First-principles data

orthorhombic potassium thioantimonate (Cmc21) / DFT-r2SCAN / Frohlich mass (hole): 1.6 mₑ / Frohlich mass (electron): 0.92 mₑ
B1 barium oxide / DFT-r2SCAN / Frohlich mass (hole): 1.4 mₑ / Frohlich mass (electron): 0.54 mₑ
tetragonal LaO8V2Y (I-4m2) / DFT-r2SCAN / Frohlich mass (hole): 2.8 mₑ / Frohlich mass (electron): 1.3 mₑ
melilite-type Be2GeO7Pr2 / DFT-r2SCAN / Frohlich mass (hole): 4.1 mₑ / Frohlich mass (electron): 0.53 mₑ
orthorhombic BeO4Zn3 (Pmn21) / DFT-r2SCAN / Frohlich mass (hole): 1.9 mₑ / Frohlich mass (electron): 0.30 mₑ
tetragonal AsGa4Sb3 (I-42m) / DFT-r2SCAN / Frohlich mass (hole): 0.30 mₑ / Frohlich mass (electron): 0.033 mₑ
monoclinic Al7GaN8 (Cm) / DFT-r2SCAN / Frohlich mass (hole): 1.5 mₑ / Frohlich mass (electron): 0.31 mₑ
tetragonal Ca2N2Zn (I4/mmm) / DFT-r2SCAN / Frohlich mass (hole): 1.1 mₑ / Frohlich mass (electron): 1.8 mₑ
β-K2SO4-type barium orthosilicate / DFT-r2SCAN / Frohlich mass (hole): 4.8 mₑ / Frohlich mass (electron): 0.72 mₑ
orthorhombic calcium titanate (Pnma) / DFT-r2SCAN / Frohlich mass (hole): 4.3 mₑ / Frohlich mass (electron): 1.0 mₑ
triclinic BaF7P (P-1) / DFT-r2SCAN / Frohlich mass (hole): 9.5 mₑ / Frohlich mass (electron): 0.62 mₑ
orthorhombic cadmium sulfate (Cmcm) / DFT-r2SCAN / Frohlich mass (hole): 1.7 mₑ / Frohlich mass (electron): 0.44 mₑ
ZnIr2S4 (Fd-3m) / DFT-r2SCAN / Frohlich mass (hole): 1.5 mₑ / Frohlich mass (electron): 0.38 mₑ
BaCuSi2P3 (P21/m) / DFT-r2SCAN / Frohlich mass (hole): 0.66 mₑ / Frohlich mass (electron): 0.49 mₑ
3R-MoTe2 (R3m) / DFT-r2SCAN / Frohlich mass (hole): 1.4 mₑ / Frohlich mass (electron): 0.58 mₑ
rhombohedral HoKS2 (R-3m) / DFT-r2SCAN / Frohlich mass (hole): 0.81 mₑ / Frohlich mass (electron): 0.60 mₑ
trigonal tungsten sulfoselenide (P-3m1) / DFT-r2SCAN / Frohlich mass (hole): 0.80 mₑ / Frohlich mass (electron): 0.55 mₑ
triclinic Al4O9Sr3 (P-1) / DFT-r2SCAN / Frohlich mass (hole): 8.7 mₑ / Frohlich mass (electron): 0.44 mₑ
orthorhombic AgCu2PS4 (Pmn21) / DFT-r2SCAN / Frohlich mass (hole): 0.80 mₑ / Frohlich mass (electron): 0.26 mₑ
half-Heusler BiNiY (F-43m) / DFT-r2SCAN / Frohlich mass (hole): 0.28 mₑ / Frohlich mass (electron): 0.93 mₑ
2H-silicon carbide / DFT-r2SCAN / Frohlich mass (hole): 1.1 mₑ / Frohlich mass (electron): 0.36 mₑ
tetragonal MgTe2Zn (I-42d) / DFT-r2SCAN / Frohlich mass (hole): 0.70 mₑ / Frohlich mass (electron): 0.16 mₑ
rhombohedral hafnium disulfide (R-3m) / DFT-r2SCAN / Frohlich mass (hole): 1.0 mₑ / Frohlich mass (electron): 0.59 mₑ
trigonal LaO6SbSn (P312) / DFT-r2SCAN / Frohlich mass (hole): 4.7 mₑ / Frohlich mass (electron): 0.47 mₑ
chalcopyrite As2MgSn (I-42d) / DFT-r2SCAN / Frohlich mass (hole): 0.35 mₑ / Frohlich mass (electron): 0.094 mₑ
tetragonal As2GaIn (I-42d) / DFT-r2SCAN / Frohlich mass (hole): 0.38 mₑ / Frohlich mass (electron): 0.033 mₑ
tetragonal Be2P4SiSn (I-4) / DFT-r2SCAN / Frohlich mass (hole): 0.38 mₑ / Frohlich mass (electron): 0.36 mₑ
monoclinic Ag2Al2SeTe3 (C2) / DFT-r2SCAN / Frohlich mass (hole): 0.45 mₑ / Frohlich mass (electron): 0.15 mₑ
monoclinic tin(IV) selenite (P21/c) / DFT-r2SCAN / Frohlich mass (hole): 4.5 mₑ / Frohlich mass (electron): 1.0 mₑ
tetragonal germanium ditelluride (I-42d) / DFT-r2SCAN / Frohlich mass (hole): 0.34 mₑ / Frohlich mass (electron): 0.37 mₑ
Zn8TeSe7 (F-43m) / DFT-r2SCAN / Frohlich mass (hole): 0.60 mₑ / Frohlich mass (electron): 0.13 mₑ
trirutile zinc tantalate / DFT-r2SCAN / Frohlich mass (hole): 2.0 mₑ / Frohlich mass (electron): 2.6 mₑ